[PBEsol ΔSCF on r2SCAN geometries] monoclinic hafnium dioxide (P21/c), interstitial B atom, charge +1, atom: Hf with 7 O at 2.04 to 2.19 Å and 1 B at 2.57 Å, 2.6 Å from the defect (remark: such values missed their lab check, which had only other elements; the frozen core may make Hf's shifts 10 to 20% too large): core-level Hf 4f binding-energy shift (relative to the perfect crystal) = 0.36 eV